ordered SrHf0.5Ti0.5O3 [I4/m, No. 87] / GGA-PBE / mean electronic relative permittivity 5.196 / long-wavelength refractive index (mean over directions) 2.279 / birefringence (extraordinary less ordinary index) 0.015
PtPdSi [C2/m], (010) surface, 7.9 Å film / r²SCAN / calculated band gap 0.0 eV
(11-20) ordered AlP0.25As0.5Sb0.25 surface [R3m, No. 160], 10.2 Å thick film / revTPSS (remark: doubtful: it includes the strain energy of another functional's geometry) / surface energy 0.6 J/m2
MgCd4HgS6 [Cm, No. 8] / LAK / hole mass (harmonic mean over directions) 0.511 m_e
YSc4N5 [C2/m, No. 12] / AM05 / calculated gap between filled and empty levels 0.000 eV
(100) ordered Ga0.6Al0.4P0.6As0.4 surface [Imm2, No. 44], 3.9 Å thick film / GGA-PBE (remark: doubtful: it includes the strain energy of another functional's geometry) / surface energy 0.6 J/m2
(10-10) ordered W0.5Mo0.5C surface [P-3m1, No. 164], 10.1 Å thick film / GGA-PBEsol (remark: doubtful: it includes the strain energy of another functional's geometry) / surface energy 2.6 J/m2
BiSb3Te2Se4, sheet / GGA-PBE (remark: doubtful) / electron affinity 4.9 eV